PET-OMat-S (machine-learned potential) run on trigonal TaWS3Te in P3m1, trigonal, neutral tungsten self-interstitial (W_i), 24-atom cell, from the pure elements (remark: doubtful: it includes the strain energy of another functional's geometry) finished: defect formation energy = 0.82 eV
DFT (LDA) run on orthorhombic ordered W0.5Mo0.5(010) surface in Cmmm, orthorhombic, 6.7 Å film finished: theoretical band gap E_g = 0.00 eV
revPBE+D3(BJ) run on β-GaS in P63/mmc, hexagonal, 2D form, 1 layer finished: E_vac − E_CBM = 3.62 eV
optB88-vdW run on CrSi2-type TaGe2(0001) surface, 13.6 Å film finished: theoretical band gap E_g = 0.00 eV [expt.: bulk TaGe2 (C40, P6222): band gap = 0 eV (a metal, no gap)]
DFT (PBEsol) run on orthorhombic TaNbAsP(010) surface in Imm2, orthorhombic, 6.8 Å film finished: density of states within about 0.2 eV of the Fermi energy = 0.528 states/eV per atom
SevenNet-0 (machine-learned potential) run on tetragonal TaSbO4F2 in I-42m, tetragonal (remark: doubtful: the cell and its end members may not have kept one structure) finished: ΔE_mix vs. P42/mmc TaO2F and P42/mmc SbO2F = -34.49 meV atom⁻¹
DFT (PBEsol) run on Hg2Zn3S2Te3 in Cm, neutral S vacancy (next to 1 Hg and 3 Zn), 30-atom cell finished: mean outward NN displacement Δr around the defect = 0.225 Å, greatest distance moved by any host atom = 1.416 Å
DFT (PBE) run on tetragonal MoNi in P4/mmm, tetragonal (remark: doubtful: it includes the strain energy of another functional's geometry) finished: formation energy per atom = 0.03 eV/atom
DFT (PBE) run on NbSe2, bismuth replacing niobium (BiNb) in a sheet, 14.3% Bi finished: WF = 5.54 eV
DFT (PBE) run on TiVO4 in I-4m2, (100) surface, 7.5 Å film finished: average nearest-neighbour interatomic distance = 1.831 Å, film thickness (nucleus to nucleus) = 6.091 Å, shortest nearest-neighbor distance = 1.737 Å
vdW-DF-cx run on HfTiSi4 in P21/m, neutral Hf vacancy, 24-atom cell, from the pure elements (remark: doubtful: it includes the strain energy of another functional's geometry) finished: defect formation energy = 3.27 eV
optB88-vdW run on monoclinic HfSSe in P21/m, monoclinic, 2D form, 2 layers finished: directionally averaged hole effective mass (harmonic mean) = 0.215 m0
optB88-vdW run on TiO2 in Pnma, (001) surface, 9.0 Å film finished: theoretical band gap E_g = 2.64 eV [expt.: bulk TiO2 (tetragonal): band gap = 3.05 eV]
DFT (LDA) run on AlCu in P-6m2, (11-20) surface, 8.3 Å film (remark: doubtful: it includes the strain energy of another functional's geometry) finished: surface formation energy = 1.30 J m-2
SevenNet-l3i5 (machine-learned potential) run on trigonal Cu2Al3(0001) surface in P-3m1, trigonal, 10.0 Å film finished: surface formation energy = 1.24 J m-2
DFT (r2SCAN) run on trigonal TaNbN in P31m, trigonal finished: formation energy per atom = -1.07 eV/atom
DFT (r2SCAN) run on trigonal TiTaNb4N6 in P3m1, trigonal, carbon replacing nitrogen (CN) (site 1 of 6), 16.7% C finished: a = 2.962 Å, c = 17.07 Å, mean dopant-site bond length (CN = 6) = 2.196 Å, lattice volume change on a per-atom basis = 1.225 %
PBE+D3 run on tetragonal SrCaAu4O8 in I-4, tetragonal, chlorine replacing oxygen (ClO) (site 2 of 2), 6.25% Cl (remark: doubtful: the moment doesn't fit the electron count, so bands are partly filled on this k-mesh) finished: theoretical widest DOS gap near the Fermi level E_F = 1.236 eV, theoretical gap between the highest occupied and lowest unoccupied levels = 0.000 eV
MACE-MPA-0 (machine-learned potential) run on tetragonal Ca2Au2Pb in P4/mbm, tetragonal, bismuth replacing lead (BiPb), 1 in 6 finished: ΔE_sub = -0.30 eV
DFT (r2SCAN) run on tetragonal gamma-LiAlO2, gallium replacing aluminum (GaAl), 1 in 8 finished: ΔE_sub = 3.08 eV
DFT (LDA) run on mackinawite (FeS), 2D form, 1 layer finished: density of states within about 0.2 eV of the Fermi energy = 0.545 states/eV per atom
optB86b-vdW run on monoclinic Sn2Si3GeN8 in Pm, monoclinic (remark: doubtful: it includes the strain energy of another functional's geometry) finished: formation energy per atom = -0.45 eV/atom
PBE+D3(BJ) run on orthorhombic ordered W0.5Mo0.5S2 in Pmmn, orthorhombic, 2D form, 1 layer finished: E_vac − E_CBM = 4.03 eV
PBE+D3(BJ) run on orthorhombic MoSeTe in Pmn21, orthorhombic, arsenic replacing tellurium (AsTe) (site 1 of 2), 12.5% As finished: density of states within about 0.4 eV of the Fermi energy = 0.337 states/eV per atom
DFT (PBE) run on hexagonal diamond Si(0001) surface in P63/mmc, hexagonal, 12.7 Å film, hydrogen-capped finished: slab thickness between the outermost non-H nuclei = 10.28 Å, shortest distance between non-H atoms = 2.353 Å
DFT (PBEsol) run on nitratine (NaNO3) in R-3c, rhombohedral finished: a = 5.113 Å, c = 16.44 Å, density = 2.275 g/cm³, average nearest-neighbour interatomic distance = 1.488 Å, average bond length from Na to its 6 closest atoms = 2.395 Å [expt.: a = 5.07, c = 16.829 Å (soda niter (calcite type), 298 K, X-ray diffraction), density = 2.25 g/cm³ (nitratine, specific gravity)]
hybrid DFT (HSE06) run on cadmoselite (CdSe), (10-10) slab, 11.2 Å film finished: theoretical direct band gap = 2.067 eV [expt.: bulk CdSe (P63mc): band gap = 1.74 eV (300 K)]
AM05 run on orthorhombic In5Sb4Bi(100) surface in Imm2, orthorhombic, 7.0 Å film finished: E_vac − E_CBM = 4.15 eV
DFT (r2SCAN) run on GeSiO4 in Cmmm, neutral Ge vacancy, 24-atom cell finished: net spin magnetisation per cell = 3.985 Bohr magnetons, largest single-site spin moment (m_max) = 0.583 Bohr magnetons
DFT (PBEsol) run on monoclinic Au3CuSn4(100) surface in C2/m, monoclinic, 5.4 Å film finished: average nearest-neighbour interatomic distance = 2.654 Å, film thickness (nucleus to nucleus) = 5.074 Å, shortest nearest-neighbor distance = 2.538 Å
HSE06@PBE run on 2H-AlN(10-10) surface, 10.8 Å film finished: theoretical band gap E_g = 3.88 eV [expt.: bulk AlN (2H, P63mc): band gap = 6.2 eV (direct)]
DFT (LDA) run on cubic spinel Ge3N4, indium replacing germanium (InGe) (4-fold site), 16.7% In finished: net spin magnetisation per cell = 0.994 Bohr magnetons, largest single-site spin moment (m_max) = 0.179 Bohr magnetons